Computed values

The band of the Ga-O stretch of OH bonded to Ga (the higher in wavenumber of 2 such; one mode per cell) at the reacting site before the step O-H* + AlMe3 → O-AlMe2* + CH4 on amorphous InGaZnO4 with 6.9 OH per nm² (1.2 nm² cell) was studied in rev-vdW-DF2 (remark: one small patch, and a learned potential made the glass), where its mean length of the stretching bonds equals 1.807 Å. Within rev-vdW-DF2, substitutional Co on the Mo site next to Se vacancy in freestanding 2H-MoSe2 monolayer is found to have a most stable charge with Fermi level in mid gap of 0.00 e. Within r²SCAN, an excess oxygen atom in a-Ta39Al14N47 (average over structural models, each at its lowest-energy site) (remark: a most stable site has a host atom moved to another place, and a lower one may have been missed; a learned potential made the glass) is found to have a distance from O to the nearest host atom of 1.78 Å and a coordination number of O of 3.7. Within binary-encounter-Bethe (BEB) theory on G0W0 levels//ωB97X-D3(BJ), gaseous TaO(NH2)2 (name: diamidooxotantalum) (remark: not checked against measurements) is found to have a peak total electron-impact ionization cross section of 12.6 Å² and an electron energy at the peak of the ionization cross section of 76 eV. Within r²SCAN on HSE06 geometries, a defect pair of Cu at an interstitial site and a Sc-on-Hf substitution in monoclinic hafnium oxide (charge -1, spin 1/2, about C1 symmetry, nucleus: Hf with 7 O at 2.03 to 2.28 Å, 4.35 Å from the atom with the most spin) (remark: hardly checked against measurements for such a metal; this charge is never the stable one; the orbital term is left out, and may be large; the isotropic part lacks core polarization) is found to have an isotropic ¹⁷⁷Hf hyperfine coupling a of 41.3 MHz and an axial ¹⁷⁷Hf hyperfine coupling b (A∥ = a + 2b) of 1.07 MHz. Within r²SCAN, F diffusion along the Σ19 (116)[1-10] symmetric tilt grain boundary in bcc W (remark: this method missed its lab check) is found to have an energy of the substitutional F above the most stable state of F there of 0.75 eV, an energy of the pair of substitutional F and a vacancy on W sites above the most stable state of F there of 0.74 eV and an energy of the interstitial F above the most stable state of F there of 0.00 eV. A defect pair of a vanadium-on-Si substitution and a S-on-C substitution in 4H-silicon carbide (ground-state structure at each charge state q) was studied in DD-r²SCAN (remark: not checked against measurements), where its relaxation volume (charge +2, Fermi level at the valence band top) equals 11.5 Å³, its relaxation volume (charge +2, Fermi level at the conduction band bottom) equals 12.4 Å³, its slope of the formation energy with tensile biaxial strain in the (001) plane (charge +2, Fermi level at the valence band top) equals -495 meV/%, its slope of the formation energy with tensile strain under uniaxial stress along [100] (charge +2, Fermi level at the valence band top, minimum over orientations) equals -199 meV/% and its slope of the formation energy with tensile strain under uniaxial stress along [100] (charge +2, Fermi level at the valence band top, maximum over orientations) equals -195 meV/%. Within RPBE//rev-vdW-DF2, the reaction CCHCHCHCO* → CHCHCHC* + CO* on Rh(100) is found to have an activation barrier from the adsorbed reactant of 0.15 eV. Within r²SCAN on HSE06 geometries, B on Ga's site next to O on As's site in zinc-blende GaAs (F-43m) (charge 0, spin 1/2, about C3v symmetry, nucleus: Ga with 4 As at 2.44 to 2.49 Å, 3.9 Å from the atom with the most spin, mean of 6 alike) (remark: this charge is never the stable one; the isotropic part lacks core polarization; in a test radical the isotropic part was over 25% off the all-electron value) is found to have an isotropic ⁶⁹Ga hyperfine coupling a of 51.0 MHz and an axial ⁶⁹Ga hyperfine coupling b (A∥ = a + 2b) of 1.64 MHz. Within optB88-vdW on rev-vdW-DF2 geometries, an ordered monolayer of the silanetriol C8H20O3Si (O-H* + R-Si(OH)3 → O-Si(OH)2R* + H2O, R = octyl) on hydroxylated rutile SnO2(110), with 4.7 terminal OH and 4.7 bridging OH per nm² (4.66 molecules per nm², 2 per cell) (remark: this kind of calculation missed its lab check; sensitive to the slab's thickness; such changes were mostly too negative; the silanes aren't cross-linked) is found to have a change in work function on coating (the step in the vacuum level, with no band bending) of -0.04 eV. BH3* on O-precovered Mo(110), 10.7 O nm⁻² (in-plane cell area 1.12 nm²) was studied in rev-vdW-DF2 (remark: this method missed its lab check on clean surfaces; the layer rearranges into a higher form than its reference, and a lower one may exist; the layer has a lower arrangement that the search missed), where its change in adsorption energy from the clean surface (positive if weaker) equals 0.75 eV. V_Ga near the interface of Al2O3 with the (110) face of In0.5Ga0.5As (IF 1, upper (110) In0.5Ga0.5As face against Al2O3, depth 1.0 Å in In0.5Ga0.5As, NN: 3 As, 1 O) was studied in HSE (remark: one site in one model; one charge is only metastable; includes a wider rearrangement of the stack; not converged with the cell's size; this method missed its lab check), where its transition level above valence band of amorphous Al2O3 (-1/-3) equals 5.04 eV and its transition level below conduction band of amorphous Al2O3 (-1/-3) equals 0.40 eV.